Simulation summary

With vdW-DF, we obtain for RhPtO4 (space group Cmmm) a density of states within about 0.2 eV of the Fermi level of 0.779 states/eV per atom.

With optB88-vdW, we obtain for Sn2Al (space group I4/mmm) a density of states within about 0.2 eV of the Fermi level of 0.583 states/eV per atom.

With vdW-DF, we obtain for Ta3Cr3N4 (space group P4mm) (remark: doubtful) a density of states within about 0.2 eV of the Fermi level of 0.622 states/eV per atom.

With DFT-PBE, we obtain for a free-standing 2D crystal of LuLaTe6 (+2.4% in-plane biaxial strain) (remark: doubtful) a density of states within about 0.2 eV of the Fermi level of 0.356 states/eV per atom.

With DFT (LDA), we obtain for TiMo2Si6 (space group C222) (+4.5% shear, axes [010] and [001]) a density of states within about 0.2 eV of the Fermi level of 0.376 states/eV per atom, an energy relative to the unstrained cell of 12.75 meV/atom and a shear stress of 6.816 GPa.

With WC, we obtain for Pt2Mo-type VNi2 a density of states within about 0.2 eV of the Fermi level of 0.848 states/eV per atom and a mean Fermi velocity of 3.514 10⁵ m/s.

With DFT-PBE, we obtain for CeAgCuGe2 (space group I-4m2) (+0.5% biaxial strain in the (001) plane) (remark: doubtful) a density of states within about 0.2 eV of the Fermi level of 1.559 states/eV per atom and a spin polarisation near the Fermi level of 78.36 %.

Calculations on ZrTa2 (space group I4/mmm) (ε = +3% along [001], all other strain components zero) with DFT-PBE yield a density of states within about 0.2 eV of the Fermi level of 1.268 states/eV per atom, an energy relative to the unstrained cell of 11.22 meV/atom and a uniaxial stress, positive in tension of 5.713 GPa.